Calculated properties

| Compound | Space group | Case | Functional | Remark | Result |
|---|---|---|---|---|---|
| dissociation of H from adsorbed BHOC(CH3)(CHC(CH3)(O)), leaving BOC(CH3)(CHC(CH3)(O))* with H* also adsorbed, at Rh(211) | - | - | RPBE//rev-vdW-DF2 | a bond is so stretched that an adsorbate may be little more than its pieces | transition-state energy relative to the adsorbed reactant 0.00 eV |
| Ce-doped m-HfO2 (P21/c, 6.25% of cation sites) with layer-by-layer dopant filling of adjacent cation planes normal to the polar phase's c axis | - | stress-free, Hf30Ce2O64 cell | HSE06 | - | one third of the trace of the static dielectric tensor at fixed strain 17.8; lowest principal static κ at fixed strain 15.1; intermediate principal low-frequency dielectric constant at constant strain, ionic plus electronic 18.3; maximum principal value of the clamped static dielectric tensor (constant strain) 20.0 |
| amorphous phase of In-Ga-Zn-O with 1:3:6 cation stoichiometry | - | Zn atom (bonded to 4 O; 2.48 Å from the defect) at an O vacancy (charge +2; the missing O was bonded to 1 Ga and 2 Zn; nearest metals Zn at 1.9 Å, Ga at 2.4 Å, Zn at 2.5 Å, Ga at 2.8 Å and Zn at 3.6 Å) | r2SCAN | not checked against measurements; a learned potential made the glass; without the cell's charged background, about 0.2 eV higher per unit of positive charge; with the core hole its sign may differ | Zn 1s binding energy shift in the initial-state approximation, relative to the Zn mean in the pristine film 0.35 eV; initial-state contribution to the Zn 1s binding energy shift, referenced to the same atom with no defect present 0.36 eV |
| amorphous phase of In-Ga-Zn-O with 1:2:1 cation stoichiometry | - | In atom (with a share of the trapped electrons; neighbours O at 2.12, 2.16, 2.18 and 2.46 Å; nearest metal Ga at 2.67 Å; 1.44 Å from the defect) at an O vacancy (charge 0; the missing O was bonded to 1 In, 2 Ga and 1 Zn; nearest metals In at 1.4 Å, Ga at 1.8 Å, Zn at 2.5 Å, Ga at 2.5 Å and Ga at 3.5 Å) | HSE06 ΔSCF on r2SCAN geometries | not checked against measurements; a learned potential made the glass | ΔBE(In 3d) relative to the In mean in the defect-free film -0.12 eV |
| β-Si3N4(0001) with 6.0 NH2/nm² and 6.0 NH/nm² | - | band of the scissor of NH2 bonded to Si (one mode per cell) at the reacting site after the step N-H* + SiMe3Cl → N-SiMe2Cl* + CH4, 1.5 nm² cell | r2SCAN+rVV10 | not checked against measurements; the product may have lower forms | per-cell infrared absorption intensity for light polarized normal to the surface 19 km/mol |
| CsCl-type AuCd | - | - | PBEsol | not checked against measurements; the lattice has imaginary phonons at 295 K in one or more functionals | ρ₀λ figure of merit in the constant-mean-free-path approximation 9.14 ×10⁻¹⁶ Ω m² |
| methylated a-SiO2 (SiOCH model) with 2.8 Si-CH3 and 1.4 OH per nm² | - | reaction O-H* + Ru(C6H6)(chd) → O-Ru(C6H6)(chd·H)* (Ru(C6H6)(chd) = (benzene)(1,3-cyclohexadiene)ruthenium) at a full inhibitor layer of bis(dimethylamino)dimethylsilane (bound by SiMe2(NMe2)2 + H* → SiC4H12N* + C2H7N; 0.7 per nm²), 1.45 nm² cell | HSE06-D3(BJ)//r2SCAN+rVV10 | not checked against measurements; one patch of a glass that a learned potential made; the slab may have a lower form | reaction energy from the separated reactants to the adsorbed products -0.12 eV |
| H-terminated Si(100)-(2×1) (one H per dimer atom) | - | Cl atom (in Cl2P; bonded to P; one of 2 alike) of reacted PCl3 (split into Cl2P (on Si) and Cl (on Si)), coverage 0.85 per nm² | r2SCAN+rVV10 | other products may be lower | internuclear distance of the chlorine-phosphorus bond 2.08 Å; Δz above the uppermost heavy atom of the adsorbate-free surface 2.7 Å |
| ZnInGaO4 | R3m, No. 160 | P at the Zn position (P_Zn), ordered model, charge +3 | PBEsol | its small supercell probably lowers the symmetry | distance between P and its 3 nearest O neighbours 1.57 Å; longitudinal force constant ΦL(P–O) for the 3 O atoms nearest to P 25.3 eV/Å²; separation between phosphorus and its 4th closest neighboring oxygen atom 1.60 Å; spring constant along the line from phosphorus to the 4th closest oxygen atom 19.4 eV/Å²; separation between phosphorus and its 5th closest neighboring oxygen atom 2.73 Å; spring constant along the line from phosphorus to the 5th closest oxygen atom -1.7 eV/Å² |
| CHCO* → CH* + CO* on Ru(0001) | - | - | rev-vdW-DF2 | - | breaking C–C bond length in the transition state 1.74 Å; ν_imag of the transition state (magnitude, slab frozen) 326 cm-1; net charge on the adsorbate at the saddle point (Bader partitioning) -0.80 e; change in forward activation energy on including zero-point energy -0.05 eV |
| Ca- and Mo-codoped o-ZrO2 (Pca2₁), Ca at 3.12% and Mo at 3.12% of the cation sublattice | - | stress-free, one quasi-random Zr30CaMoO64 cell, single domain, axis 1 the long one and 3 along the polarization as counted from fluorite | r2SCAN | not checked against measurements | piezoelectric strain constant d33 -2.6 pm/V; piezoelectric strain constant d31 -9.7 pm/V; piezoelectric strain constant d32 -3.4 pm/V; piezoelectric strain constant d15 -6.1 pm/V; piezoelectric strain constant d24 9.1 pm/V; d33,f (clamped film, along c) -5.63 pm/V |
| bare RuAl(110) | - | surface Al atom (bonded to 6 Ru and 4 Al, and to Mg of the adsorbate; 0.1 Å below the adsorbate-free surface's top heavy atom) beside reacted MgCp2 (split into C5H5Mg (on Al and Ru) and C5H5 (on Ru)), coverage 1.00 per nm² | r2SCAN ΔSCF on r2SCAN+rVV10 geometries | its lab check passed, but had no case like this; other products may be lower | EB(Al 2p3/2) − EB(substrate Al 2p3/2) 0.05 eV; initial-state contribution to the substrate-referenced aluminum 2p3/2 binding-energy shift 0.24 eV; final-state term of ΔEB(Al 2p3/2) relative to the substrate peak -0.19 eV |
| Na2CdSn | P63/mmc, No. 194 | r2SCAN structure | HSE06 + Boltzmann transport with a constant relaxation time | the same calculation in r2SCAN missed its lab check on Hall coefficients for a constant mean free path; its Fermi surface is small, so slight doping could change this greatly; so anisotropic that a polycrystal's value can lie far from the mean | ordinary Hall coefficient for B ∥ a and ωcτ ≪ 1 at 295 K (RH < 0 for electrons) -894 ×10⁻¹⁰ m³/C; ordinary Hall resistivity per unit field ρH/B at 295 K for weak B along c (negative for electron-like conduction) 678 ×10⁻¹⁰ m³/C; ordinary ⟨RH⟩ (295 K, B → 0, orientation average) -370 ×10⁻¹⁰ m³/C |
| monoclinic ZrO2 | P21/c, No. 14 | S at the O position (S_O), on the O site with 3 Zr neighbours at a mean 2.09 Å, net spin 0 μB at charge +4 and 1 μB at charge +3 | HISS | it has rearranged away from the named sites; one charge is never the lowest (negative U); a lower electronic state was found; the host also self-traps holes; such values missed their lab check | E_abs for hole photoemission to the valence band from q = +4 (vertical) 4.78 eV |
| Σ55 (9-52)[11-2] symmetric tilt grain boundary in fcc Al | - | - | r2SCAN + Landauer transport | this method missed its lab check | resistance-area product 0.343 fΩ m²; 1 − T̄ (T̄ = mean electron transmission probability) 32.6 %; Landauer conductance per unit cross-sectional area 0.9496 ×10¹⁵ S/m² |
| dissociation of SiBrCl3* into SiCl3* and Br* on the Si-terminated TiSi(210) surface (lattice parameters b < c < a) | - | - | optB88-vdW//rev-vdW-DF2 | the same calculation in rev-vdW-DF2 missed its lab check | transition-state energy relative to the adsorbed reactant 0.29 eV; saddle-point energy with respect to the gaseous reactant -0.47 eV |
| unsupported 5-cation-layer HfO2 (101) slab cleaved from the tetragonal P42/nmc phase | - | indexed on a 3.6 × 3.6 × 5.2 Å cell, with 1 H2O taken up on each face per 45 Å² cell | LDA on r2SCAN+rVV10 geometries | not checked against measurements; sensitive to the arrangement of H | absolute difference in E_vac between the top and bottom surfaces 0.02 eV |
| the gas-phase dissociative ionization e⁻ + ZnCl2(CO) → ZnCl(CO) + Cl⁺ + 2 e⁻ | - | - | B2GP-PLYP-D3(BJ)//ωB97X-D3(BJ) | not checked against measurements; a ligand is only loosely held, with no true bond | 0 K thermochemical threshold energy 17.30 eV |
| rhodium vacancy on the Al/Rh-terminated (211) face of RhAl in the CsCl structure | - | ideal cut | PBEsol + transition-state theory with r2SCAN vibrations | the same calculation in r2SCAN missed its lab check on pure metals' adatoms; this ideal face wouldn't be stable in equilibrium | lg D_defect (D in cm²/s, 300 °C, along [01-1]) -23.4 |
| solid Al2(C4H7O3)2(Me)4 (C4H7O3 has SMILES COC(=O)C(C)[O-]) | - | molecular crystal, space group P21/c, 2 formula units per primitive cell, hypothetical packing copied from the Ga analogue | PBE0-D4//rev-vdW-DF2 | the same calculation in rev-vdW-DF2 missed its lab check on differences between like compounds; melting and decomposition are ignored; this method overstates metal-organics' vapor pressures, on average over tenfold | log10 of the vapor pressure in Pa at 25 °C -2.1; log10 of the vapor pressure in Pa at 100 °C 2.2; log10 of the vapor pressure in Pa at 150 °C 4.2; log10 of the vapor pressure in Pa at 200 °C 5.8; T_sub at a vapor pressure of 1 Torr 372 K |
| layered hexagonal (held flat) Al0.67Sc0.33N with Be on 6.25% of the cation sites and compensating vacancies on 2.08% of the N sites | - | stress-free, one quasi-random Al29Sc16Be3N47 cell | r2SCAN+rVV10 | not checked against measurements | unit-cell edge length a 3.414 Å; c-axis lattice constant 4.290 Å |
| Mn migration along the Ti-terminated Cu(111)/TiN(111) coincidence interface | - | matched at 4:3 surface cells, rotated by 30°, TiN strained by -2.4% and -2.4% | RPBE | the same calculation in r2SCAN missed its lab check; an idealized interface | energy of substitutional Mn above the most favourable Mn configuration there 0.00 eV; energy of the Mn–vacancy pair on the Cu lattice sites above the Mn ground-state configuration there 0.89 eV |
| pristine molybdenum (110) substrate | - | O atom (bonded to C, and to Mo of the surface) of intact adsorbed tricarbonyl(2,3-dimethylbutadiene)ruthenium, coverage 0.89 per nm² | r2SCAN ΔSCF on r2SCAN+rVV10 geometries | its lab check passed, but had no case like this; at best metastable, as a reacted form is lower | binding energy Eb of the oxygen 1s level with respect to the Fermi energy after calibration to one experimental line 530.75 eV |
| gas-phase dissociative electron attachment e⁻ + nBuSH → nBu + SH⁻ | - | parent molecule: 1-butanethiol | CCSD(T)//ωB97X-D3(BJ) | not checked against measurements | 0 K thermochemical threshold energy 0.87 eV |
| isolated neutral Tc–Bi diatomic system | - | lowest electronic state found, classical scattering by the repulsive part of the potential, by centre-of-mass energy | scalar-relativistic CCSD(T) | not checked against measurements; less sure, as one determinant describes the pair poorly | transport cross section at 100 eV 5.85 Å²; transport cross section at 300 eV 3.76 Å²; transport cross section at 1000 eV 2.14 Å²; transport cross section at 3000 eV 1.19 Å² |
| isolated neutral Ag–Sn diatomic system | - | lowest electronic state found, relative to the separate atoms | scalar-relativistic PBE0 | not checked against measurements | E_int at R = 1.4 Å 46.14 eV; E_int at R = 1.5 Å 29.38 eV; E_int at R = 1.6 Å 18.57 eV; E_int at R = 1.8 Å 6.710 eV; E_int at R = 2 Å 1.577 eV; E_int at R = 2.2 Å -0.591 eV |
| S substituting for Ti at the coincidence interface of C54 TiSi2(001) with Ti-terminated TiN(111) | - | most stable site, one solute atom per 1.38 nm², matched at 7:19 surface cells, rotated by 4.2°, TiN strained by -3.1% and -3.6%, with a the shortest axis and c the longest | r2SCAN | an idealized interface, with no sites tried inside the TiN; may not be fully relaxed; the host has moments that may be an artifact; the interface was relaxed in a higher electronic state | nearest Si neighbor distance of the S solute 2.31 Å; nearest Ti neighbor distance of the S solute 2.38 Å; nearest N neighbor distance of the S solute 3.13 Å; Bader partial charge of the S impurity atom -1.28 e; Hirshfeld magnetic moment on the S solute atom 0.00 μ_B; sulfur solute atomic volume from Voronoi analysis 17.0 Å3 |
| W(NtBu)2(NMe2)2 adsorbed on fluorinated β-Ga2O3(010), with 2.9 terminal F and 8.7 bridging F per nm² | - | coverage 0.49 per nm², intact | HSE06-D3//r2SCAN+rVV10 | not checked against measurements; the surface is metastable, as it has a lower form | binding energy to the surface (negative if bound) -3.02 eV |
| In-Ga-O in the amorphous phase (In:Ga at. ratio 1:1) | - | In atom (bonded to 4 O and 1 H; to 5 O without the defect; 1.97 Å from the defect) at an O vacancy holding one H (charge -1; as H on metal; the missing O was bonded to 3 In; nearest metals In at 1.6 Å, In at 2.1 Å, Ga at 3.1 Å, In at 3.5 Å and In at 3.6 Å) | r2SCAN | not checked against measurements; a learned potential made the glass; it may ionize in a larger cell; metals trap two of the electrons, and in HSE06 such forms are almost never as stable as charge +1; without the cell's charged background, about 0.2 eV higher per unit of positive charge; with the core hole its sign may differ | In 1s binding energy shift in the initial-state approximation, relative to the In mean in the pristine film 0.30 eV; initial-state contribution to the In 1s binding energy shift, referenced to the same atom with no defect present 0.29 eV |
| bare W(110) | - | reaction Mo(NtBu)2(NMe2)2 → Mo(NtBu)2(NMe2)* + NMe2* (Mo(NtBu)2(NMe2)2 = bis(tert-butylimido)bis(dimethylamido)molybdenum) at a full inhibitor layer of ethanol (bound by EtOH → C2H5O* + ½ H2; 6.7 per nm²), less one molecule per cell,, 1.48 nm² cell, gas at 10 Pa | transition-state theory on r2SCAN+rVV10 | not checked against measurements; a product has no bond to the surface, and might desorb; its electronic state is in doubt; the reference layer relaxed to a lower form; with estimated vibrations | log10 of the reverse rate constant in s⁻¹ at 250 °C -0.8 |
| amorphous phase of In-Ga-Zn-O with 3:1:2 cation stoichiometry | - | In atom (neighbours O at 2.03, 2.10, 2.11 and 2.13 Å; nearest metal Zn at 2.99 Å; 2.29 Å from the defect) at an O vacancy (charge +1; the missing O was bonded to 3 In; nearest metals In at 2.1 Å, In at 2.3 Å, In at 3.0 Å, Zn at 3.4 Å and Zn at 3.4 Å) | HSE06 on r2SCAN geometries | a learned potential made the glass; it may ionize in a larger cell; this form is never the stable one in HSE06 | s-orbital spin population in the atom's PAW sphere 0.017 electrons; l = 1 projected spin population in the atom's PAW augmentation sphere 0.007 electrons; d contribution to the atomic spin moment inside the PAW sphere 0.005 electrons |
| Cu | Fm-3m | Hf migration by the vacancy mechanism, on Cu's site, paired with a vacancy of Cu | r2SCAN | - | Bader charge on Hf at the saddle point 1.61 e; local magnetic moment on Hf in the transition state 0.0 μ_B; relaxation volume at the saddle point 7.6 Å3; minimum Hf-Cu distance at the transition state 2.56 Å |